Computed values

With HSE06, we obtain for a Si vacancy near the interface of pseudomorphic Si on Si0.75Ge0.25(001) (7.6 Å into the Si0.75Ge0.25 from interface 1, at a site bonded to 1 Ge + 3 Si) (remark: one site in one model; a broken-symmetry spin state; this method missed its lab check) a (+1/0) charge transition level above the VBM of Si0.75Ge0.25 of 0.02 eV, a trap level (+1/0) below E_C of Si0.75Ge0.25 of 0.99 eV, a Fermi energy relative to the Si VBM at which charge states +1 and 0 are equally stable of 0.18 eV, a trap depth below the Si conduction band, +1/0 transition of 0.80 eV, a (0/-1) charge transition level above the VBM of Si0.75Ge0.25 of 0.56 eV and a trap level (0/-1) below E_C of Si0.75Ge0.25 of 0.45 eV. With r2SCAN, we obtain for a Si vacancy near the interface of SiO2 on Si0.75Ge0.25(110) strained to Si (4.7 Å into the Si0.75Ge0.25 from interface 1, at a site bonded to 1 Ge + 3 Si) (remark: one site in one model; the same calculation in HSE06 missed its lab check) a (0/-1) charge transition level above the VBM of Si0.75Ge0.25 of 0.39 eV. Calculations on the Ge interstitial near the interface between HfO2/SiO2 and Si0.75Ge0.25(001) strained to Si (7.0 Å into the Si0.75Ge0.25 from interface 4, the lower (001) face of Si0.75Ge0.25 against SiO2, bonded to 2 Ge + 4 Si at charge +2, bonded to 3 Si at charge -2) with HSE06 (remark: one site in one model; this method missed its lab check) yield a (+2/0) charge transition level above the VBM of Si0.75Ge0.25 of 0.32 eV, a trap level (+2/0) below E_C of Si0.75Ge0.25 of 0.59 eV, a thermodynamic charge-state transition energy (+2/0) measured from the valence band top of amorphous HfO2 of 3.80 eV, a separation between the amorphous HfO2 conduction-band edge and the +2/0 trap level, E_C − E_t of 1.75 eV, a thermodynamic charge-state transition energy (+2/0) measured from the valence band top of amorphous SiO2 of 4.37 eV and a separation between the amorphous SiO2 conduction-band edge and the +2/0 trap level, E_C − E_t of 3.10 eV.